Simulation summary

Formula & Symmetry & Case & Method & V/N [Å³/atom] \\
\hline
Ca & Fm-3m & at 8 GPa & PBEsol+D3(BJ) & 29.2 \\
Cs1 F3 Mo1 & Pm$\bar{3}$m, no. 221 & - & PBEsol & 15.7 \\